DFT results

r2SCAN+rVV10 predicts that C2HO2Br3 (space group C2/c, no. 15) has a distance to the next valence band of 0.00 eV.

r²SCAN predicts that WPd2Au (space group R-3m, no. 166) has an interband ε2 (3 eV) of 16 and an interband ε2 (5 eV) of 7.7.

r²SCAN predicts that SrBe13 (space group Fm-3c, no. 226) has a plasma frequency of 2.90 eV, a rms Fermi velocity of 5.57 ×10⁵ m/s and a resistivity times mean free path of 33.8 ×10⁻¹⁶ Ω m².

r2SCAN+U predicts that SrCr2PaO8 (space group I-4m2, no. 119) has a site moments (Pa) of 0.05 μB.

GW (G0W0 from r2SCAN) gives Al2Te5 (space group C2/m) a computed least direct gap of 2.10 eV, a quasiparticle weight at valence top of 0.76, a quasiparticle weight at conduction bottom of 0.78, a computed band gap with spin-orbit coupling of 1.68 eV and a computed least direct gap with spin-orbit coupling of 1.86 eV.

r²SCAN gives Nb2MnIn (space group P4/mmm, no. 123) a shear modulus of 60.7 GPa, a Young's modulus of 158 GPa, a Poisson ratio of 0.31, a density of 8.19 g/cm³, a hydrostatic bulk modulus of 135 GPa and a universal anisotropy index of 3.2.

r2SCAN+U+rVV10 shifted to the HSE06 gap predicts that CsYCoBr6 (space group C2, no. 5) has an onset of direct absorption at 1 per μm of 4.16 eV, a computed onset above band gap of 0.23 eV, an onset of direct absorption at 10 per μm of 4.83 eV, a direct absorption at 589 nm of 0.00 per μm and an efficiency of an ideal solar cell 0.5 μm thick by direct absorption of 0.0 %.

r2SCAN+rVV10 gives LaPrI6 (space group Amm2) a nearest neighbours (Pr–I) of 3.17 Å and a nearest neighbours (La–I) of 3.19 Å.

HSE predicts that Sr3SnTe4 (space group P4/mmm, no. 123) has a computed least direct gap of 1.18 eV, a computed band gap with spin-orbit coupling of 1.04 eV and a computed least direct gap with spin-orbit coupling of 1.04 eV.

r²SCAN predicts that Y6Ge2PS3 (space group C2/m, no. 12) has a states at the Fermi level per eV per atom of its element (Y 4d) of 0.27, a states at the Fermi level per eV per atom of its element (Ge 4s) of 0.001, a states at the Fermi level per eV per atom of its element (Ge 4p) of 0.13, a states at the Fermi level per eV per atom of its element (P 3p) of 0.048 and a states at the Fermi level per eV per atom of its element (S 3p) of 0.041.

r²SCAN predicts that Ca2Al (space group I4/mmm, no. 139) has a quadrupole coupling size (Al) of 2.91 MHz and a highest NQR line (Al) of 0.873 MHz.

r²SCAN gives SrAgSi3 (space group I4mm, no. 107) a states at the Fermi level per eV per atom of its element (Sr 4d) of 0.13, a states at the Fermi level per eV per atom of its element (Ag 4d) of 0.047 and a states at the Fermi level per eV per atom of its element (Si 3p) of 0.23.

r²SCAN predicts that BaSrGe (space group Pnma, no. 62) has a quadrupole coupling size (Sr) of 13.2 MHz, a highest NQR line (Sr) of 2.19 MHz, a field gradient Vzz (Ge) of 0.67 ×10²¹ V/m², a field gradient's asymmetry (Ge) of 0.21, a quadrupole coupling size (Ge) of 3.19 MHz and a highest NQR line (Ge) of 0.530 MHz.

r2SCAN+rVV10 predicts that C6H3Cl2OTl (space group P21/c) has a shear modulus of 5.4 GPa, a Young's modulus of 14.4 GPa, a Poisson ratio of 0.33, a density of 3.34 g/cm³, a hydrostatic bulk modulus of 13.2 GPa and a universal anisotropy index of 1.1.

r2SCAN+rVV10 predicts that KGeBrF2 (space group P2_1/m, no. 11) has an electron density of states mass of 3.5 m_e, an effective density of conduction states at 300 K of 1.7e+20 per cm³, a distance to the next conduction band of 0.00 eV, a hole mass of 1.8 m_e, a hole density of states mass of 5.1 m_e and an effective density of valence states at 300 K of 2.9e+20 per cm³.

HSE predicts that ordered LaAgGe0.5Si0.5 (space group P-6m2, no. 187) has a computed band gap of 0.00 eV.